Calculated properties

Compound; Symmetry; Theory; Result
Sr4Ca4Mn7FeO24; Cm; r²SCAN+U; mean atomic volume 10.7 A^3/atom
Rb2CaHf3O8; No. 160; r2SCAN; calculated minimum direct band gap with spin-orbit coupling 4.53 eV
CaAu2Zn10; Fmmm; r2SCAN; "orbital-resolved DOS at EF for Ca 3d (eV⁻¹ per Ca atom) 0.81; orbital-resolved DOS at EF for Au 5d (eV⁻¹ per Au atom) 0.077; orbital-resolved DOS at EF for Zn 3d (eV⁻¹ per Zn atom) 0.007"
CoNi14Pt; No. 38; r2SCAN; net magnetization 0.78 μ_B/atom